Calculated properties

formula, space group, method, lowest zone-center optical phonon frequency (negative if imaginary) [cm⁻¹]
CsLiPb2Cl6, P4/mmm, PET-OMat-S (machine-learned potential), -179.5